Q: What does BEEF-vdW on rev-vdW-DF2 geometries give for an ordered monolayer of the carboxylic acid C5H10O2 (R-COOH → RCOO* + H*, R = butyl, H* on a surface anion) on adsorbate-free rutile-type GeO2(110) (remark: not checked against measurements; sensitive to the slab's thickness; a small difference, which magnifies errors)?
A: The reaction energy per added molecule (on going from 2.80 to 3.74 per nm², negative if favourable) is -1.1 eV.